PBEsol predicts that TlKIn2O2 (space group Cm) has an atomic volume of 21.8 Å³ per atom.
r2SCAN predicts that InTe (space group Fm-3m) (+2.4% uniaxial strain parallel to [111]) has a density of states within about 0.2 eV of the Fermi energy of 0.484 states/eV per atom, an average Fermi velocity of 9.353 10⁵ m/s, an E_strain of 2.306 meV atom⁻¹ and a uniaxial stress (tension positive) of 1.042 GPa.
PET-OMat-S (machine-learned potential) gives Sr3N2 (space group C2/m) (+1.5% uniaxial strain parallel to [100]) (remark: doubtful: it relaxed to a cell whose proportions differ from the given one's by over 8%) an E_strain of -0.443 meV atom⁻¹ and a uniaxial stress (tension positive) of -0.091 GPa.
WC gives Ba2SrScO6 (space group Fm-3m) a density of states within about 0.2 eV of the Fermi energy of 1.603 states/eV per atom.
TM predicts that Mo4GaTe4Se4 (space group F-43m) (-1.5% (001) biaxial strain) has a calculated E_gap of 0.00 eV.
r2SCAN gives SrCu (space group R-3m) (+0.75% (0001) biaxial strain) a density of states within about 0.2 eV of the Fermi energy of 0.541 states/eV per atom, an average Fermi velocity of 5.209 10⁵ m/s, an E_strain of 0.718 meV atom⁻¹ and a mean in-plane normal stress in the tension-positive convention of 0.534 GPa.
r2SCAN gives Lu3HfZn2Al6 (space group R3m) a ΔE_f of -0.49 eV atom⁻¹.
LDA predicts that Cd2ZnS2Te (space group P3m1) has a ΔE_f of -0.53 eV atom⁻¹.
r²SCAN+D3(BJ) gives CH7N7O4 (space group Pc) (+1.5% biaxial (001) strain at constant perpendicular cell length) an E_strain of 0.517 meV atom⁻¹ and a mean in-plane normal stress in the tension-positive convention of 0.578 GPa.
rev-vdW-DF2 gives SbSe (space group Imm2) (-1.5% biaxial strain in the (010) plane) an atomic volume of 28.2 Å³ per atom.
r²SCAN0+SOC predicts that MgBi2O4 (space group C2/m) (at 3 GPa) has a calculated minimum direct band gap of 4.311 eV.
PBEsol+DMFT gives LiZrRhGe (space group F-43m) a maximum PM-phase persistent d-shell moment of 0.041 Bohr magnetons and a largest equal-time local magnetic moment of any d shell of 1.205 Bohr magnetons.
r2SCAN predicts that NbNiPt (space group Pma2) has a net spin moment of 0.36 Bohr magnetons per atom.
PET-OMat-S (machine-learned potential) gives SrPtBr6 (space group R-3) a ΔE_f of -1.07 eV atom⁻¹.
PBEsol gives Cr3As2O8 (space group P-1) (remark: not the ground state) an atomic volume of 12.7 Å³ per atom.
r2SCAN gives Zr2S3 (space group C2/m) (-1.5% uniaxial strain parallel to [100]) a spectral reflectance at 589 nm of 32.60 %, a refractive index at a wavelength of 589 nm of 1.411, a k at 589 nm of 1.600, a refractive index at a wavelength of 193 nm of 2.274 and a k at 193 nm of 1.705.
PBEsol predicts that In2GaP2As (space group Immm) (at p = 5 GPa) has a calculated E_gap of 0.00 eV.
PBEsol gives MgPtGa (space group P-6m2) a spectral reflectance at 589 nm of 56.80 %, a refractive index at a wavelength of 589 nm of 3.516, a k at 589 nm of 3.487 and a k at 193 nm of 1.924.
OFR2 gives Zr2S (space group P63/mmc) (at p = 7.5 GPa) an atomic volume of 19.0 Å³ per atom.
PBEsol gives SrCd2Cl6 (space group C2/m) a calculated E_gap of 3.29 eV.
r²SCAN+D3(BJ) predicts that VPt3Se6Te2 (space group P3m1) (-2% uniaxial strain parallel to [11-20]) has a cell parameter a of 3.788 Å, a c of 21.31 Å, a theoretical density of 8.692 g/cc, a mean nearest-neighbour (NN) spacing of 2.556 Å, a distance from tellurium to the closest atom in its first coordination shell of 2.645 Å and a distance from tellurium to the furthest atom in its first coordination sphere of 2.648 Å.
SOGGA predicts that MgSn2Se3 (space group Immm) has an atomic volume of 24.3 Å³ per atom.
HSE06 predicts that NaBaTiBiO6 (space group F-43m) (-1% biaxial strain in the (001) plane) (remark: doubtful) has a CBM effective mass of 0.35 mₑ.
SevenNet-0 (machine-learned potential) predicts that UAuSb2 (space group P4/nmm) (+3% biaxial (001) strain at constant perpendicular cell length) has an E_strain of 21.87 meV atom⁻¹ and a mean in-plane normal stress in the tension-positive convention of 4.591 GPa.